First-principles data

PBEsol gives FeMoPBi (P3m1) ([0001]–[1-100] shear strain: +3.38%) a computed bandgap energy of 0.00 eV. GW (G₀W₀@PBE) predicts that w-boron nitride (P63mc) (ε_[11-20] = -1%, uniaxial) has a computed bandgap energy of 6.63 eV. Experiment gives unstrained BN (hexagonal, P63/mmc) a band gap of 6.0 eV.